NiTi₆N₇ (nickel titanium nitride) (#11) was studied in r2SCAN meta-GGA, where its formation energy equals -1.64 eV per atom.